Computed values

compound	space group	case	functional	remark	result
silicon dioxide (SiO<sub>2</sub>)	P3<sub>1</sub>21, no. 152	alpha-quartz lattice, isotropic in-plane tensile strain on (10-10), stress-free in the perpendicular direction	r²SCAN	past the peak, where the crystal may have given way	in-plane Cauchy stress (σ<sub>1</sub> + σ<sub>2</sub>)/2 under 23% biaxial strain 15.0 GPa
InGaZnO<sub>4</sub> in the amorphous phase	-	H atom (neighbours Zn at 1.66 Å (which has 3 O), Zn at 1.69 Å (3 O); nearest O at 2.62 and 2.89 Å) at interstitial H (charge -1; as H on metal; nearest metals Zn at 1.7 Å, Zn at 1.7 Å, Ga at 2.8 Å, Zn at 3.4 Å and Ga at 3.5 Å)	HSE06 on r²SCAN geometries	such values missed their lab check, which had only other elements; a learned potential made the glass; usually not the lowest form at this charge; includes a lasting rearrangement of the glass	nuclear quadrupole coupling constant C_Q of ²H 0.064 MHz; electric-field-gradient (EFG) asymmetry η 0.45
OH-terminated amorphous HfO<sub>2</sub> (6.7 OH nm⁻²)	-	reaction O-[C3H9Si]* + HfCl4 → O-HfCl3* + [C3H9Si]Cl at a full inhibitor layer of (dimethylamino)trimethylsilane (bound by SiMe3(NMe2) + H* → SiC3H9* + C2H7N; 2.5 per nm²), less one molecule per cell,, surface cell area 1.19 nm², p = 10 Pa	transition-state theory on ωB97M-V//r²SCAN+rVV10	not checked against measurements; one patch of a glass that a learned potential made; with estimated vibrations	log10(net TOF / s⁻¹) at 150 °C, without competing reactions -14.9; log10(net TOF / s⁻¹) at 250 °C, without competing reactions -9.6; log10(net TOF / s⁻¹) at 350 °C, without competing reactions -5.9